Compound & Symmetry & Theory & O quadrupolar coupling constant CQ (absolute value) [MHz] & Highest O NQR frequency [MHz] \\
\hline
C₁₀H₁₀N₁₂O₂Zn & P2₁/c & r2SCAN+rVV10 & 7.59 & 2.09 \\